DFT results

| formula | symmetry | functional | E_form [eV per atom] |
|---|---|---|---|
| ZrPbSi2O7 | C2 | MACE-MPA-0 (machine-learned potential) | -2.81 |